amorphous SiO2 with one OH group to six Si (modelled as Si36O75H6), reaction Si-OH + HCl → Si-Cl + H2O of one molecule with one Si-OH bond, at one 1.62 Å bond picked for a low transition state, with the attacked Si bonded to 4 O, and the leaving O to 1 H and 1 Si at an angle of 118° to the bond, in the product / r²SCAN+rVV10 (remark: the glass is a bond-switching model) / r(Si_attacked–Cl_molecule): 2.03 Å